DFT-PBE gives CsBa2AsBr2 in P-6m2, No. 187 ((0001)-plane biaxial strain: +1.5%) a calculated smallest direct gap of 1.075 eV.

DFT-r2SCAN predicts that Mg2AsI in R3m, No. 160 has an average volume per atom of 32 Å^3/atom.

DFT-PBE gives CdZnS2 in P3m1, No. 156 ((0001)-plane biaxial strain: +1.2%) a strain perpendicular to the (0001) plane of -0.819 %.

PET-MAD-S 1.6 (machine-learned potential) predicts that CsCl-type LaZn in Pm-3m, No. 221 has an incompressibility of 43 GPa.

DFT-PBEsol predicts that MoReSn2S8 in P3m1 has a calculated VBM–CBM gap of 0.0 eV.

RPBE gives FeSe in P63mc (remark: not the ground state; doubtful: it includes the strain energy of another functional's geometry) an energy difference ΔE with respect to the P63/mmc phase of 48.04 meV atom⁻¹.

MACE-MPA-0 (machine-learned potential) gives Ta3Ru3Ge2Si in P-6, No. 174 a ΔHf of -0.5 eV per atom.

DFT-PBEsol predicts that ZrMoO5 in I4mm, No. 107 (at a pressure of 8 GPa) has a CBM effective mass of 0.41 m_0.

DFT-PBE gives Au2Bi in Fd-3m, No. 227 (at a pressure of 1 GPa) a lattice parameter a of 8.056 angstrom, a crystallographic density Dx of 15.32 g/cm3, an average nearest-neighbor distance of 3.012 angstrom, a shortest Bi–X distance (X in the first shell) of 3.340 angstrom, a longest Bi bond length in the first coordination shell of 3.488 angstrom and a volumetric strain of -0.954 %. In experiments on Au2Bi (maldonite, Fd-3m) at ambient pressure, a = 7.98 Å and the density is 15.46 g/cm³.

SevenNet-0 (machine-learned potential) gives CoCu3Al8 in C2, No. 5 an average volume per atom of 15 Å^3/atom.

GW (G0W0@PBEsol) gives ScAlN2 in P4/mmm a calculated smallest direct gap of 1.771 eV.

SevenNet-l3i5 (machine-learned potential) gives Na2TaNbO6 in Fm-3m an incompressibility of 186 GPa.